First-principles data

LAK predicts that MoReSSe₃ (space group P3m1, trigonal) has a density of states within about 0.2 eV of the Fermi level of 0.561 states/eV per atom.
DFT (r2SCAN) predicts that In₂ZnLaMg (space group I4̄m2, tetragonal) has a density of states within about 0.2 eV of the Fermi level of 0.274 states/eV per atom, a Drude plasma energy (mean over directions) of 3.722 eV, a Drude plasma energy (in the basal plane) of 4.081 eV, a Drude plasma energy (along c) of 2.872 eV, a resistivity times mean free path, ρλ (mean over directions) of 26.51 10⁻¹⁶ Ω m² and a resistivity times mean free path, ρλ (in the basal plane) of 23.84 10⁻¹⁶ Ω m².
WC gives Mo3W5 (space group C2) a density of states within about 0.2 eV of the Fermi level of 0.529 states/eV per atom.
MN15-L predicts that Al₂PtNb (space group P4/mmm, tetragonal) (+0.75% [001] uniaxial strain) has a density of states within about 0.2 eV of the Fermi level of 0.400 states/eV per atom and a mean Fermi velocity of 4.885 10⁵ m/s.
hybrid DFT (HSE06) predicts that Ga₃PSb₂ (space group P3m1, trigonal) (at 1 GPa) has a density of states within about 0.2 eV of the Fermi level of 0.017 states/eV per atom.
r2SCAN+D3(BJ)-ATM predicts that Cu5Ge (space group R32) (+2.4% biaxial strain in the (0001) plane) has a density of states within about 0.2 eV of the Fermi level of 0.301 states/eV per atom, an energy relative to the unstrained cell of 11.12 meV/atom and a mean in-plane stress, positive in tension of 5.861 GPa.
DFT (PBEsol) predicts that AgPd₂Ca₂ (space group Immm, orthorhombic) has a density of states within about 0.2 eV of the Fermi level of 0.329 states/eV per atom, a Drude plasma energy (mean over directions) of 4.722 eV and a resistivity times mean free path, ρλ (mean over directions) of 16.75 10⁻¹⁶ Ω m².
AM05 predicts that RuMoNb₂ (space group Fm3̄m, cubic) has a density of states within about 0.2 eV of the Fermi level of 0.533 states/eV per atom and a mean Fermi velocity of 3.619 10⁵ m/s.
BLYP predicts that GaPtCoTi (space group I4̄m2, tetragonal) has a density of states within about 0.2 eV of the Fermi level of 0.611 states/eV per atom and a mean Fermi velocity of 1.875 10⁵ m/s.
DFT (PBEsol) gives InTa₃ (space group Cmmm, orthorhombic) a density of states within about 0.2 eV of the Fermi level of 0.896 states/eV per atom, a mean Fermi velocity of 4.218 10⁵ m/s, a Drude plasma energy (mean over directions) of 5.354 eV, a resistivity times mean free path, ρλ (mean over directions) of 8.935 10⁻¹⁶ Ω m² and an energy relative to the P4/mmm structure of 43.32 meV/atom.
DFT (r2SCAN) gives AuCa₂ (space group I4/mmm, tetragonal) (fixed Ca₂Rh cell) (remark: doubtful) a density of states within about 0.2 eV of the Fermi level of 0.668 states/eV per atom.
hybrid DFT (HSE06) predicts that NiMoSi (space group Imma, orthorhombic) (fixed MoNiGa cell) has a density of states within about 0.2 eV of the Fermi level of 0.396 states/eV per atom.
HISS predicts that TaSi (space group Cmcm, orthorhombic) has a density of states within about 0.2 eV of the Fermi level of 0.370 states/eV per atom and a mean Fermi velocity of 7.639 10⁵ m/s.
WC predicts that A15 AuNb₃ has a density of states within about 0.2 eV of the Fermi level of 1.425 states/eV per atom.
DFT (r2SCAN) predicts that SnV₂ (space group I4/mmm, tetragonal) (at 9 GPa) has a density of states within about 0.2 eV of the Fermi level of 0.617 states/eV per atom and a mean Fermi velocity of 3.456 10⁵ m/s.
DFT (LDA) gives W₃Hf₂Ta (space group P4/mmm, tetragonal) a density of states within about 0.2 eV of the Fermi level of 1.237 states/eV per atom.
hybrid DFT (HSE06) gives V₂CGe (space group P6₃/mmc, hexagonal) (at 3 GPa) a density of states within about 0.2 eV of the Fermi level of 0.350 states/eV per atom.
DFT (PBEsol) gives FeVF₆ (space group R3̄, rhombohedral) ((0001)-plane biaxial strain: -1%) a density of states within about 0.2 eV of the Fermi level of 0.634 states/eV per atom, a spin polarisation near the Fermi level of -100 %, a largest spin moment on one atom of 3.764 μB, an energy relative to the unstrained cell of 0.265 meV/atom and a mean in-plane stress, positive in tension of -0.143 GPa.
DFT (PBEsol) predicts that NiGe2 (space group Pnnm) has a density of states within about 0.2 eV of the Fermi level of 0.378 states/eV per atom, a shear modulus (Hill average) of 59.49 GPa, a Young's modulus (Hill average) of 153.7 GPa, a Poisson's ratio (Hill average) of 0.291, a longitudinal speed of sound in a polycrystal of 5.199 km/s and a transverse speed of sound in a polycrystal of 2.821 km/s.
r2SCAN+SOC predicts that AlTaTiC (space group P6₃mc, hexagonal) has a density of states within about 0.2 eV of the Fermi level of 0.335 states/eV per atom.
DFT (r2SCAN) gives AlZr₃C (space group Pm3̄m, cubic) (fixed Ti₃AlC cell) a density of states within about 0.2 eV of the Fermi level of 0.299 states/eV per atom.
r2SCAN+SOC gives Rh₂Y₂Mg (space group Immm, orthorhombic) (at 1.5 GPa) a density of states within about 0.2 eV of the Fermi level of 0.499 states/eV per atom.
DFT (r2SCAN) predicts that MoTa₂N₃ (space group R32, rhombohedral) (-1% [0001] uniaxial strain) has a density of states within about 0.2 eV of the Fermi level of 0.371 states/eV per atom, an energy relative to the unstrained cell of 2.231 meV/atom and a uniaxial stress, positive in tension of -6.990 GPa.
rSCAN predicts that Ti5In3 (space group Cmmm) has a density of states within about 0.2 eV of the Fermi level of 1.103 states/eV per atom.